{"compound": "Ta11Pd20Hg8", "space_group": "Pmmn", "method": "r2SCAN+rVV10", "calculated band gap [eV]": 0.00}